{"compound": "InBiPbTe4", "space_group": "I-4m2", "method": "r2SCAN", "remark": "doubtful", "electronic DOS in a window of about ±0.2 eV centered on the Fermi energy [states/eV per atom]": 0.225}
{"compound": "WVCP", "space_group": "R3m", "method": "PET-OMAD-S (machine-learned potential)", "volume [Å³/atom]": 12}
{"compound": "VNdO3", "space_group": "Pm-3m", "system": "at 4.5 GPa", "method": "PBEsol", "magnetic moment per atom [μB/atom]": 0.7}
{"compound": "Fe2CoPd", "space_group": "P4mm", "method": "MACE-MPA-0 (machine-learned potential)", "heat of formation [eV atom⁻¹]": 0.0}
{"compound": "BiPd4Li2AsO8", "space_group": "P4mm", "method": "SevenNet-0 (machine-learned potential)", "heat of formation [eV atom⁻¹]": -1.0}
{"compound": "ordered BaZr0.5Ti0.5Se3", "space_group": "Pmm2", "method": "LDA", "remark": "doubtful", "electronic DOS in a window of about ±0.2 eV centered on the Fermi energy [states/eV per atom]": 0.127}
{"compound": "ordered AlTa0.5Nb0.5O4", "space_group": "C2", "method": "PBEsol", "theoretical minimum direct band gap [eV]": 2.888}
{"compound": "Na5LiS6", "space_group": "Amm2", "system": "+2.4% biaxial strain in the (010) plane, other dimensions held", "method": "PBE", "mh* (harmonic average over directions) [m_e]": 0.997}